[r2SCAN0] Ge4NiPt3Zr4 (R3m), on the lattice of Ti4Pt3NiGe4: calculated band gap Eg = 2.1 eV